Calculations on a (010) slab of orthorhombic Sr₂SiO₄ [Fddd] (10.2 Å thick layer) with DFT-r2SCAN yield a surface energy σ of 1.2 J/m². With DFT-PBEsol, we obtain for a (100) slab of tetragonal In₂AsSb [P4/nmm] (5.7 Å thick layer) an average nearest-neighbor distance of 2.822 Å, a z_max − z_min of the slab's atomic positions of 3.751 Å and a min. internuclear distance of 2.685 Å. Calculations on a v_As⁰ center in tetragonal Ga₄NP₂As [P4̄m2] (supercell size: 32 atoms, reference: pure elements) with SevenNet-l3i5+D3(BJ) (machine-learned potential) yield an energy of formation of 2.2 eV. With DFT-r2SCAN, we obtain for a (100) slab of orthorhombic Ba₃Al₂GeSi [Imm2] (10.7 Å thick layer) a WF of 2.9 eV.